a-Si3N4 slab terminated by NH2 (4.3 nm⁻²) and NH (4.3 nm⁻²), reaction N-H* + HfCl4 → N-HfCl3* + HCl at a full inhibitor layer of trichloro(propyl)silane (bound by Si(nPr)Cl3 + H* → SiC3H7Cl2* + HCl; 2.6 per nm²), supercell area 1.16 nm², p_gas = 10 Pa
functional: transition-state theory on ωB97M-V//r²SCAN+rVV10
remark: not checked against measurements; an unconfirmed saddle; its edge-sharing tetrahedra may be unusually reactive; one patch of a glass that a learned potential made; the slab has a lower form; with estimated vibrations
log10 of the net rate per site in s⁻¹, ignoring competing reactions (150 °C): -17.0
log10 of the net rate per site in s⁻¹, ignoring competing reactions (250 °C): -14.1
log10 of the net rate per site in s⁻¹, ignoring competing reactions (350 °C): -12.1

OH-terminated α-cristobalite SiO2(101), 4.9 single SiOH/nm², reaction O-WCl4* + GeH4 → O-WHCl3* + GeH3Cl (ligand swap with a co-reactant; following O-H* + WCl5 → O-WCl4* + HCl; the grafted W is bonded to one O and one OH of the surface), 1.63 nm² simulation cell
functional: transition-state theory on rev-vdW-DF2//r²SCAN+rVV10
remark: not checked against measurements
log10 of the rate constant of crossing the barrier in s⁻¹ (from the adsorbed state, 300 °C): 4.2
log10 of the rate constant of crossing the barrier in s⁻¹ (from the adsorbed state, 400 °C): 5.4

the reaction Al(C2H5)* → Al* + C2H5* on Al/Rh-terminated RhAl(110)
functional: optB88-vdW//rev-vdW-DF2
remark: the same calculation in rev-vdW-DF2 missed its lab check
activation barrier from the adsorbed reactant: 1.38 eV

zinc blende GaN with Yb on 25% of the cation sites, stress-free, one quasi-random Ga36Yb12N48 cell
functional: HSE06 on r²SCAN+rVV10 geometries
remark: not checked against measurements
energy relative to the wurtzite phase: 75.1 meV per formula unit

polar orthorhombic (Pca21) Hf0.5Zr0.5O2 with Y on 12.5% of the cation sites and compensating vacancies on 3.12% of the O sites, (111) film at -2% biaxial strain, one quasi-random Hf14Zr14Y4O62 cell
functional: LDA
remark: not checked against measurements
lattice constant a: 5.150 Å
lattice constant b: 5.011 Å
lattice constant c: 5.065 Å

MIM structure with a monoclinic HfO2(001) dielectric and TiN(111) electrodes, N atom (bonded to 6 Ti at 2.10 to 2.18 Å; 3.6 Å into the electrode from the electrode's outer plane) in a stack
functional: r²SCAN ΔSCF
remark: atoms' shifts narrowly missed their lab check; one small model of the interface
core-level N 1s binding energy (from the Fermi level, calibrated to one measured line): 397.08 eV
core-level N 1s binding-energy shift (relative to the mean line inside the electrode): 0.00 eV

tungsten [Im-3m], interstitial oxygen atom (O_i)
functional: r2SCAN
remark: not checked against measurements
formation energy relative to that of O's most stable site: 0.00 eV

interstitial H near the interface of SiO2 on Si(110), 0.1 Å into the Si from interface 2, bonded to 2 Si at charge +1, bonded to 1 Si at charge -1
functional: r2SCAN
remark: one site in one model; a metastable level in HSE06; the same calculation in HSE06 missed its lab check
transition level above valence band of Si (0/-1): 0.35 eV